First-principles data

Task: estimate the DD-r²SCAN result for Ti on Hf's site next to Y on Hf's site in monoclinic HfO2 (space group P21/c) (in its lowest form at each charge) (remark: the pair may not be bound; its two charges lie on unlike sites or axes; not checked against measurements).
Answer: transition level above valence band (-2/-3) 5.97 eV, pressure coefficient of the transition level's height above the valence band (-2/-3) 41 meV/GPa and pressure coefficient of the transition level's depth below the conduction band (-2/-3) -34 meV/GPa

Q: What does r2SCAN meta-GGA give for the Sn-N pair (Sn_Ge–N_Ge) in alpha-germanium (μ_tot(q = +1) = 0 μB, μ_tot(q = 0) = 1 μB) (remark: depends on the cell's size; this method missed its lab check)?
A: The transition level above valence band (+1/0) is 0.11 eV and the transition level below conduction band (+1/0) is 0.34 eV.

Task: estimate the PBEsol on r²SCAN geometries result for an extra W atom in amorphous SiOₓ with x = 1.5 (mean over cells' lowest sites) (remark: not checked against measurements; the glass is a bond-switching model; charge or spin leaves the guest in some cells; inside a band).
Answer: transition level above valence band (+3/+2) -0.94 eV

Q: What does dielectric-dependent range-separated hybrid r²SCAN give for Pb_Se point defect in suspended monolayer 2H-MoSe2 (remark: such values missed their lab check)?
A: The transition level above valence band (+1/0) is 0.56 eV, the transition level below conduction band (+1/0) is 1.88 eV, the transition level relative to the vacuum level (+1/0) is -5.43 eV, the transition level above valence band (0/-1) is 1.69 eV, the transition level below conduction band (0/-1) is 0.75 eV and the transition level relative to the vacuum level (0/-1) is -4.30 eV.

Task: estimate the r²SCAN+rVV10 on r²SCAN geometries result for Ru interstitial in hydrogenated amorphous silicon carbonitride (a-SiCN:H, 21 at.% H) (averaged over the lowest-energy site in each cell) (remark: not checked against measurements; the glass is a bond-switching model; charge or spin leaves the guest in some cells; the guest binds to a flaw of the glass in some cells; inside a band).
Answer: transition level above valence band (+3/+2) -1.06 eV

Task: estimate the r²SCAN with HSE06 band edges + a hydrogenic model with r²SCAN's band mass result for Be substituting for Ga (Be_Ga) in GaAl3P4 (space group P-43m, No. 215) (ordered alloy) (remark: this method missed its lab check).
Answer: transition level above valence band (0/-1) 0.12 eV and transition level below conduction band (0/-1) 2.19 eV

Q: What does DD-r²SCAN give for Si on Hf's site next to W on Hf's site in HfZrO4 (space group Pc) (an ordered alloy, in its lowest form at each charge) (remark: not checked against measurements)?
A: The transition level above valence band (+2/+1) is 3.59 eV, the pressure coefficient of the transition level's height above the valence band (+2/+1) is 13 meV/GPa and the pressure coefficient of the transition level's depth below the conduction band (+2/+1) is 1 meV/GPa.

Q: What does dielectric-dependent range-separated hybrid r²SCAN give for an adatom of Ta on free-standing monolayer 2H-WS2 (remark: the same atoms are lower as another defect; such values missed their lab check)?
A: The transition level above valence band (+1/0) is 1.40 eV, the transition level below conduction band (+1/0) is 1.53 eV, the transition level relative to the vacuum level (+1/0) is -5.03 eV, the transition level above valence band (0/-1) is 2.44 eV, the transition level below conduction band (0/-1) is 0.49 eV and the transition level relative to the vacuum level (0/-1) is -3.99 eV.

Q: What does G0W0 from r²SCAN + r²SCAN relaxation energies give for interstitial Pt in HfSiO4 (space group I41/amd) (remark: a lower state may be missing; spin-orbit coupling matters here, and is left out; less sure for a partly filled d or f shell; an unsure finite-size correction; a charge may not be stable; the host's gap may be too narrow; not converged with the cell's size; not checked against measurements)?
A: The transition level above valence band (+4/+3) is 1.55 eV and the transition level above valence band (+3/+2) is 1.74 eV.

Task: estimate the r²SCAN+rVV10 with HSE06 band edges result for interstitial Ni (Ni_i) in cristobalite-like germanium diselenide (space group I-42d, No. 122) (remark: a lower state may be missing; less sure for a partly filled d or f shell; a charge may not be stable).
Answer: transition level above valence band (+2/+1) 0.23 eV and transition level below conduction band (+2/+1) 2.15 eV

Q: What does HISS give for the vacancy-Ga pair (V_Al–Ga_Al) in wurtzite aluminum nitride (space group P6_3mc, No. 186) (μ_tot(q = -1) = 2 μB, μ_tot(q = -2) = 1 μB) (remark: this method missed its lab check)?
A: The transition level above valence band (-1/-2) is 2.87 eV and the transition level below conduction band (-1/-2) is 3.75 eV.

Task: estimate the r²SCAN+rVV10 with HSE06 band edges result for Co on Bi's site in BiSbTe3 (space group P2/m) (an ordered alloy) (remark: an unsure finite-size correction; spin-orbit coupling matters here, and is left out; less sure for a partly filled d or f shell; a charge may not be stable; this method missed its lab check).
Answer: transition level above valence band (-1/-2) 0.41 eV and transition level below conduction band (-1/-2) 0.19 eV

Q: What does r2SCAN meta-GGA give for the O-Zr pair (O_i–Zr_Ga) in β-gallium oxide (energetically preferred configuration in each charge state) (remark: not checked against measurements)?
A: The transition level above valence band (+1/-1) is 1.52 eV, the pressure coefficient of the transition level's height above the valence band (+1/-1) is 13 meV/GPa and the pressure coefficient of the transition level's depth below the conduction band (+1/-1) is 32 meV/GPa.

Task: estimate the DD-r²SCAN result for the Zn-Bi pair (Zn_Si–Bi_Si) in diamond cubic silicon (space group Fd-3m, No. 227) (energetically preferred configuration in each charge state).
Answer: transition level above valence band (0/-1) 0.29 eV, pressure coefficient of the transition level's height above the valence band (0/-1) -3 meV/GPa and pressure coefficient of the transition level's depth below the conduction band (0/-1) -14 meV/GPa

Task: estimate the DD-RSH-CAM result for interstitial Zn (Zn_i) in normal spinel magnesium aluminate (remark: a lower state may be missing; the host's gap may be too wide; this method missed its lab check).
Answer: transition level above valence band (+2/0) 7.72 eV, transition level below conduction band (+2/0) 1.52 eV, transition level above valence band (0/-2) 8.43 eV and transition level below conduction band (0/-2) 0.81 eV

Task: estimate the r²SCAN with HSE06 band edges result for interstitial Mn in WO3 (space group P21/c) (remark: a lower state may be missing; less sure for a partly filled d or f shell; a charge may not be stable; the host's gap is unsure).
Answer: transition level above valence band (+4/+3) 1.77 eV, transition level below conduction band (+4/+3) 1.34 eV, transition level above valence band (+3/+2) 1.82 eV and transition level below conduction band (+3/+2) 1.28 eV